Compound, Symmetry, Method, Real dielectric function ε1(633 nm), Imaginary permittivity ε″ at 633 nm
La2IrGa2, C2/m, r2SCAN meta-GGA, -4.9, 15
InSr₃Zn₂, "Cmmm, #65", r2SCAN meta-GGA, -7.7, 12
γ-Ga, -, r2SCAN meta-GGA, -47, 36
LaPdAs, P-6m2, r2SCAN meta-GGA, 8.9, 26
Ag₃Ca₇N₂, "Cmmm, #65", r2SCAN meta-GGA, 3.5, 5.2
Ge₂Ni₃Y₂, "C2/m, #12", r2SCAN meta-GGA, 1.4, 17
BaGa₂PdPt, "I4̄m2, #119", r2SCAN meta-GGA, -7.3, 9.1
AlNiTi₂, "P4/mmm, #123", r2SCAN meta-GGA, 4.8, 23
Ba₂PtRh₃Sn₄, "P4̄m2, #115", r2SCAN meta-GGA, -5.4, 12
BaNb7O9, P4/mmm, r2SCAN meta-GGA, 3.0, 15
BiC₂La₂, "C2/c, #15", r2SCAN meta-GGA, 5.8, 10
Al₅Mg₂Ti, "I4/mmm, #139", r2SCAN meta-GGA, -4.0, 35
Pt₂Y₂Zr, "P4/mbm, #127", r2SCAN meta-GGA, -0.69, 21
Co4RhPd, F-43m, r2SCAN meta-GGA, -2.0, 25
Cu₇Mg, "Fm3̄m, #225", r2SCAN meta-GGA, -12, 6.0
InRhTi, "P4/mmm, #123", r2SCAN meta-GGA, 7.1, 21
Zr4Se5S, C2/m, r2SCAN meta-GGA, 2.5, 19
Pt5Al2Ge, Pbam, r2SCAN meta-GGA, -1.6, 21
HfInPt₂, "P6₃/mmc, #194", r2SCAN meta-GGA, 4.5, 9.2
Sc5Mg2Rh2In, P4/mbm, r2SCAN meta-GGA, -1.4, 15
Ag₅Sr₂Zn₅, "Pmmm, #47", r2SCAN meta-GGA, -15, 9.7
Ge₂Y, "Cmmm, #65", r2SCAN meta-GGA, -4.4, 16
CInTaTi, "P6̄m2, #187", r2SCAN meta-GGA, 5.2, 16
GaLa₄OZn, "Cmcm, #63", r2SCAN meta-GGA, -2.8, 19